Within DD-PBE0 on HSE06 geometries, the Mg-Sc pair (Mg$_{Si}$–Sc$_{Si}$) in 4H-SiC (P6$_3$mc, hexagonal) (4H polytype, charge +1, spin 2, on the hexagonal site of Si and the quasi-cubic site of Si, about Cs symmetry, nucleus: Mg with 4 C at 2.09 to 2.15 Å, part of the defect, 5.08 Å from the atom with the most spin) (remark: the ground state is unsure; the isotropic part lacks core polarization) is found to have an isotropic part of the ²⁵Mg hyperfine tensor of 5.80 MHz and an anisotropic ²⁵Mg hyperfine coupling constant b (A∥ = a + 2b) of 0.26 MHz.

Within DD-PBE0 on HSE06 geometries, a Tc-on-Mg substitution in MgO (charge +1, spin 1, about D4h symmetry, nucleus: Mg with 6 O at 2.07 to 2.14 Å, 3.02 Å from the atom with the most spin, mean of 8 alike) (remark: the isotropic part lacks core polarization) is found to have an isotropic part of the ²⁵Mg hyperfine tensor of -0.43 MHz and an anisotropic ²⁵Mg hyperfine coupling constant b (A∥ = a + 2b) of -0.16 MHz.

Within r2SCAN on HSE06 geometries, Mg on Al's site next to Ti on Al's site in wurtzite AlN (P63mc) (charge -1, spin 1/2, about Cs symmetry, nucleus: Mg with 4 N at 2.01 to 2.07 Å, part of the defect, 3.0 Å from the atom with the most spin) (remark: the isotropic part lacks core polarization) is found to have an isotropic part of the ²⁵Mg hyperfine tensor of 0.26 MHz and an anisotropic ²⁵Mg hyperfine coupling constant b (A∥ = a + 2b) of -0.15 MHz.